Calculated properties

Crystal; Symmetry; System; Method; Result
Ni3Pd3Sn2; Pmm2; (1,1) superlattice; PBEsol; N(E) within ~0.4 eV of EF 0.713 states/eV per atom
CoGeSr2; R3m; -; r2SCAN; N(E) within ~0.4 eV of EF 1.008 states/eV per atom
C2VW; Imm2; -; LDA; computed Eg 0.00 eV
AlRe4W; F-43m; -; r2SCAN+SOC; N(E) within ~0.4 eV of EF 0.760 states/eV per atom